{"formula": "AlZr10Sb6O", "sg": "#162", "xc": "r2SCAN meta-GGA", "ρ [g/cm³]": 7.52, "cohesion energy [eV atom⁻¹]": 5.28, "density of states at the Fermi level [per eV per atom]": 0.538}